Calculated properties

Task: estimate the N12 result for AlAsSZn(11-20) (R3m, no. 160) (7.8 Å film).
Answer: ionisation energy 5.44 eV

Task: estimate the HSE06 result for PbSr2(001) (Pnma, no. 62) (20.2 Å film).
Answer: ionisation energy 2.63 eV

Q: What does r²SCAN give for F6PdTl2(110) (Fm-3m, no. 225) (12.1 Å film)?
A: The ionisation energy is 7.67 eV.

Task: estimate the r²SCAN result for the (110) surface of Cs2SiH6 (Fm-3m) (8.9 Å film).
Answer: ionisation energy 4.45 eV

Q: What does LDA give for BiClMnS2(010) (Pnma, no. 62) (7.7 Å film) (remark: not the ground state)?
A: The ionisation energy is 5.10 eV.

Q: What does PBEsol give for the (010) surface of Cu2ZnSiS3Se (Cm) (11.1 Å film)?
A: The ionisation energy is 5.59 eV.

Q: What does HSE12 give for As substituting for Se in a sheet of Th2S2SeH2 (1 in 4)?
A: The ionisation energy is 7.66 eV.

Q: What does r2SCAN+rVV10 give for a sheet of InSbSe (remark: doubtful)?
A: The ionisation energy is 5.44 eV.